Computed values

Compound & Case & Functional & Remark & Segregation energy relative to a substitutional site in bulk Al3Sc (negative = favorable segregation) [eV] \\
\hline
Mn_Sc substitutional defect in the Σ11(113)[1-10] STGB of AuCu3-type Al3Sc & Sc substitutional site, 1.5 Å off the boundary plane, 1 solute/1.11 nm² & r2SCAN & not checked against measurements & -0.65 \\